Computed values

Al3Hg2IrHf3 (P-62m, No. 189) (at 12 GPa) was studied in PET-OMat-S (machine-learned potential), where its mean atomic volume equals 17.3 Å^3/atom. NbV4Ti (F-43m, No. 216) was studied in HSEsol, where its mean atomic volume equals 14.3 Å^3/atom. Within PET-OMat-S (machine-learned potential), HfTi2Cr2N5 (R3m) is found to have a mean atomic volume of 9.7 Å^3/atom. TiCo2IrSi5 (P3m1) was studied in PET-OMat-S (machine-learned potential), where its mean atomic volume equals 14.3 Å^3/atom. Within HSE, SnMg2SiAs4 (I-4, No. 82) (under biaxial strain of +1% in the (100) plane) is found to have a mean atomic volume of 25.6 Å^3/atom. Within HSE, Ga4GeO4 (Cmc21, No. 36) is found to have a mean atomic volume of 17.0 Å^3/atom. Within r2SCAN+SOC, AlZnHf2 (Amm2, No. 38) is found to have a mean atomic volume of 18.5 Å^3/atom. TeAs2 (P-3m1, No. 164) (at 1.5 GPa) was studied in rev-vdW-DF2, where its mean atomic volume equals 24.3 Å^3/atom.